Calculated properties

LDA run on Cu1 Ga3 In1 [P21/m] finished: density of states within about 0.2 eV of the Fermi level = 0.333 states/eV per atom
GGA-PBEsol run on Ge1 Mn4 S8 [F-43m] finished: formation energy = -0.63 eV per atom
r²SCAN run on Sc5As2Se2 [Cmce] finished: density of states within about 0.4 eV of the Fermi level = 0.753 states/eV per atom
GGA-PBEsol run on Ag2 Cu3 [Fmmm] finished: volume = 13.5 Å³ per atom
HSEsol run on KClF2 [R-3m] finished: mean electron effective mass = 1.07 electron masses
r²SCAN run on Cu1 Ge2 Ir1 La1 [I-4m2], Co_Ir, 1 in every 5 substituted finished: substitution energy = 0.41 eV
r²SCAN+rVV10 run on Mn1 Sb1 Ti1 [Pnma], (010) face, film 7.6 angstroms in thickness (remark: doubtful) finished: density of states within about 0.2 eV of the Fermi level = 0.425 states/eV per atom, spin polarisation near the Fermi level = -97.22 %, largest spin moment on one atom = 3.947 μB
LDA run on nickel(IV) oxide [P63mc], ultrathin sheet, layer number N = 1 finished: electron affinity = 7.06 eV